Computed values

PBEsol gives magnesium in an interstitial position (Mgᵢ) in ZnInGaO₄ (R3m) (ordered cell, defect charge +2) a nearest-neighbor Mg–O distance of 2.04 Å, a radial force constant of the shortest Mg–O pair of 3.3 eV/Å², an interatomic distance r(Mg–O) to the 2nd through 3rd closest O atoms of 2.05 Å, a bond-stretching force constant between magnesium and each of its 2nd to 3rd closest oxygen atoms of 3.0 eV/Å², a d(Mg–O) for the 4th–6th nearest O atoms of 2.27 Å and a Mg–O stretching force constant for the 4th to 6th nearest O atoms of -0.5 eV/Å².